Calculated properties

compound, system, functional, remark, weak-field ordinary Hall coefficient at 295 K [×10⁻¹⁰ m³/C]
perovskite-type ScRh₃B, r2SCAN-relaxed structure, LAK + Boltzmann transport with a constant relaxation time, the same calculation in r2SCAN missed its lab check on Hall coefficients for a constant mean free path, 2.56